hydroxylated anatase TiO2(001) with 4.7×10¹⁴ cm⁻² terminal OH groups, reaction O-Ti(NEtMe)3* + H2O → O-Ti(NEtMe)2(OH)* + HNEtMe (co-reactant's ligand exchange; following O-H* + Ti(NEtMe)4 → O-Ti(NEtMe)3* + HNEtMe; the grafted Ti is bonded to one O of the surface), lateral cell area of 1.28 nm² by HSE06-D3(BJ)//r2SCAN+rVV10 (remark: not checked against measurements; the starting surface has a lower form) → adsorption energy before reaction (negative if bound) -0.27 eV, reaction energy (from the separated reactants to the separated products) -0.49 eV, reaction energy (from the separated reactants to the adsorbed products, before desorption) -0.78 eV, desorption energy of the gaseous product 0.29 eV